At the ωB97X-D3(BJ) level, the gas-phase ligand-exchange reaction Al(CH3)2Cl + BH3 → AlH(CH3)2 + BH2Cl shows a reaction entropy at 298 K and 1 bar of 14.1 J/(mol K) and a zero-point contribution to the reaction enthalpy of -1.3 kJ/mol.

At the ωB97X-D3(BJ) level, the gas-phase reaction between Al(CH3)2Cl and OH yielding Al(CH2)(CH3)Cl and H2O by abstraction shows a reaction entropy at 298 K and 1 bar of 4.5 J/(mol K) and a zero-point contribution to the reaction enthalpy of 1.0 kJ/mol.

At the ωB97X-D3(BJ) (ωB97X-V for some structures) level, the gas-phase oxidative addition Ru(C6H6) + SiH4 → RuH(C6H6)(SiH3) shows a reaction entropy at 298 K and 1 bar of -134.5 J/(mol K) and a zero-point contribution to the reaction enthalpy of 9.2 kJ/mol.

According to ωB97X-D3(BJ), the oxidative addition reaction RhCl(CO)2 + SiH2Cl2 → Rh(SiH2Cl)Cl2(CO)2 in the gas phase has a reaction entropy at 298 K and 1 bar of -172.6 J/(mol K) and a zero-point contribution to the reaction enthalpy of 4.4 kJ/mol.

According to ωB97X-D3(BJ), the gas-phase reaction RuCp2 + Si(OH)4 → Ru(OSi(OH)3)Cp + CpH (second reactant: a molecular model of a silanol, in a model with no Si-H; surface modeled: silica) (remark: the new group bends back onto the metal, which a surface may not allow) has a reaction entropy at 298 K and 1 bar of 35.0 J/(mol K) and a zero-point contribution to the reaction enthalpy of -2.7 kJ/mol.

According to ωB97X-D3(BJ), the gas-phase protolysis AlF3 + HCOOH → Al(HCOO)F2 + HF has a reaction entropy at 298 K and 1 bar of -28.1 J/(mol K) and a zero-point contribution to the reaction enthalpy of -5.1 kJ/mol.

At the ωB97X-D3(BJ) level, the gas-phase reaction Si(CH3)3(OCH3) + SiF(OH)(OSiH3)2 → Si(CH3)3(OSiF(OSiH3)2) + CH3OH (second reactant: a molecular model of a silanol beside a fluoride; surface modeled: silica) shows a reaction entropy at 298 K and 1 bar of -34.3 J/(mol K) and a zero-point contribution to the reaction enthalpy of 2.3 kJ/mol.

According to ωB97X-D3(BJ), the gas-phase reaction MoO2Br2 + Si(O)(OSiH3)2 → MoO2(OSiBr(OSiH3)2)Br (second reactant: a molecular model of a silanone, which is an Si=O; surface modeled: silica) has a reaction entropy at 298 K and 1 bar of -179.7 J/(mol K) and a zero-point contribution to the reaction enthalpy of 5.6 kJ/mol.

According to ωB97X-D3(BJ), the gas-phase protolysis MoCp(CO)2(NO) + N2H4 → Mo(NH2NH)(CO)2(NO) + CpH has a reaction entropy at 298 K and 1 bar of 10.9 J/(mol K) and a zero-point contribution to the reaction enthalpy of -4.7 kJ/mol.

At the ωB97X-D3(BJ) level, the gas-phase ligand-exchange reaction In(CH3)3 + Si2H6 → InH(CH3)2 + CH3SiH2SiH3 shows a reaction entropy at 298 K and 1 bar of 2.8 J/(mol K) and a zero-point contribution to the reaction enthalpy of 0.6 kJ/mol.

According to ωB97X-D3(BJ), the gas-phase ligand exchange SiCl(CH3)3 + Zn(C2H5)2 → Si(CH2CH3)(CH3)3 + Zn(C2H5)Cl has a reaction entropy at 298 K and 1 bar of -1.3 J/(mol K) and a zero-point contribution to the reaction enthalpy of 2.7 kJ/mol.

According to ωB97X-D3(BJ), the gas-phase reaction MoO2Br2 + SiH3NHSiH3 → MoO(N(SiH3)2)(OH)Br2 (second reactant: a molecular model of an imide bridge; surface modeled: silicon nitride) has a reaction entropy at 298 K and 1 bar of -180.8 J/(mol K) and a zero-point contribution to the reaction enthalpy of 3.5 kJ/mol.

At the ωB97X-D3(BJ) level, the gas-phase reaction HCl + SiH(OSiH3)3 → H2 + SiCl(OSiH3)3 (second reactant: a molecular model of a hydride; surface modeled: silica) shows a reaction entropy at 298 K and 1 bar of -5.3 J/(mol K) and a zero-point contribution to the reaction enthalpy of -10.7 kJ/mol.

According to ωB97X-D3(BJ), the gas-phase oxidative addition RhCl(CO)2 + Si2H6 → Rh(SiH3)2Cl(CO)2 has a reaction entropy at 298 K and 1 bar of -173.4 J/(mol K) and a zero-point contribution to the reaction enthalpy of 7.7 kJ/mol.

According to ωB97X-D3(BJ), the gas-phase ligand-exchange reaction Zn(CH3)2 + Si2H6 → ZnH(CH3) + CH3SiH2SiH3 has a reaction entropy at 298 K and 1 bar of 2.6 J/(mol K) and a zero-point contribution to the reaction enthalpy of 0.9 kJ/mol.

At the ωB97X-D3(BJ) level, the gas-phase addition MoO2Br2 + SiH4 → Mo(SiH3O)(OH)Br2 shows a reaction entropy at 298 K and 1 bar of -109.3 J/(mol K) and a zero-point contribution to the reaction enthalpy of 12.9 kJ/mol.